DFT results

zinc-blende CdTe in F-43m, Au on Cd's site, charge -1, atom: Cd with 4 Te at 2.80 to 2.86 Å, 4.6 Å from the defect by HSE06 ΔSCF on r²SCAN geometries (remark: such values missed their lab check, which had only other elements) → Cd 3d core-level binding energy shift from the defect-free crystal -0.33 eV
zinc-blende GaP in F-43m, Cd on Ga's site next to O on P's site, charge 0, atom: Cd with 3 P at 2.50 Å and 1 O at 2.59 Å, part of the defect by r²SCAN ΔSCF (remark: such values missed their lab check, which had only other elements; one k-point can split like atoms by about 0.3 eV) → Cd 3d binding energy minus that of cadmium substituting for gallium in charge state -1 0.82 eV, initial-state Cd 3d binding-energy shift with respect to the Cd_Ga defect with charge -1 0.60 eV, final-state contribution to the Cd 3d core-level shift relative to Cd on the Ga site in charge state -1 0.22 eV
zinc-blende InP in F-43m, Cd on In's site next to a vacancy of P, charge 0, atom: Cd with 3 P at 2.49 Å, part of the defect by r²SCAN ΔSCF (remark: such values missed their lab check, which had only other elements; one k-point can split like atoms by about 0.3 eV) → Cd 3d binding energy minus that of cadmium substituting for indium in charge state -1 0.80 eV, initial-state Cd 3d binding-energy shift with respect to the Cd_In defect with charge -1 0.74 eV, final-state contribution to the Cd 3d core-level shift relative to Cd on the In site in charge state -1 0.06 eV